beta-Si3N4 (space group P63/m), Mg on Si's site next to Mg on Si's site, charge -2, atom: Mg with 4 N at 1.92 to 2.04 Å, part of the defect
functional: PBEsol ΔSCF on r2SCAN geometries
remark: such values missed their lab check, which had only other elements; the frozen core may make Mg's shifts 10 to 20% too large
Mg 2p BE shift referenced to the magnesium-on-silicon defect with charge -2: 0.51 eV

MgO, vacancy–B complex (V$_{O}$–B$_{Mg}$), charge +3, atom: Mg with 5 O at 1.96 to 2.18 Å, 2.3 Å from the defect
functional: HSE06 ΔSCF on r2SCAN geometries
remark: such values missed their lab check, which had only other elements; the frozen core may make Mg's shifts 10 to 20% too large
Mg 2p core-level shift relative to the perfect crystal: 1.70 eV

zinc-blende GaP (space group F-43m), Mg on Ga's site next to interstitial H, charge 0, atom: Mg with 1 H at 1.94 Å and 3 P at 2.39 to 2.42 Å, part of the defect
functional: HSE06 ΔSCF on r2SCAN geometries
remark: such values missed their lab check, which had only other elements; one k-point can split like atoms by about 0.3 eV; the frozen core may make Mg's shifts 10 to 20% too large
Mg 2p BE shift referenced to the magnesium-on-gallium defect with charge -1: 0.99 eV